According to r2SCAN+rVV10, CsKLi4AsP [Pmm2, orthorhombic] has a m_e* of 0.30 m0.

According to rVV10, Hf2TiSeS5 [P1, triclinic] (remark: doubtful) has a m_e* of 0.68 m0.

At the LDA level, NbPtIn [F-43m, cubic] shows a m_e* of 0.12 m0.

According to r²SCAN, Ba2AuO2I [R-3m, rhombohedral] has a m_e* of 0.62 m0.